Calculated properties

[r2SCAN] Pd15Se2 [Pmmm] (remark: the magnetic order is undecided): net spin moment = 0.2 μB/atom
[HSE06] Be2Si3CN4 [F222]: net spin moment = 0.0 μB/atom
[r2SCAN] HfHgB [P-3m1]: net spin moment = 0.0 μB/atom
[r2SCAN+rVV10] Nb3C2Se2 [P6_3mc]: net spin moment = 0.0 μB/atom
[r2SCAN] TlYO2 [R-3m]: net spin moment = 0.0 μB/atom
[r2SCAN] ScInI6 [R3]: net spin moment = 0.0 μB/atom
[r2SCAN] Ni2Al4Se [R-3m] (remark: the magnetic order is undecided): net spin moment = 0.0 μB/atom
[r2SCAN] BeSn2Si2O7 [P-42_1m]: net spin moment = 0.0 μB/atom